compound & system & method & remark & length of the new Cl-Li bond in the product [Å] \\
\hline
LiF(100) facet & ligand transfer F* + SiCl(CH3)3 → Cl* + SiF(CH3)3, which hands Cl to a top Li atom (originally bonded to 5 F), 1.18 nm² cell & r2SCAN+rVV10 & the product has a lower form & 2.28 \\